Simulation summary

According to PBE, TiSi2O6 [C222] (P2 order with 67% unlike pairs) has a lattice constant a of 5.421 Å, a lattice constant b of 9.136 Å, a lattice constant c of 5.874 Å, a density of 2.286 g/cm³ and a mean distance to the nearest neighbour of 1.658 Å. At the LDA level, Nb2O5 [#59] (remark: doubtful) shows a lattice constant a of 3.797 Å, a lattice constant b of 12.85 Å and a mean distance to the nearest neighbour of 1.863 Å.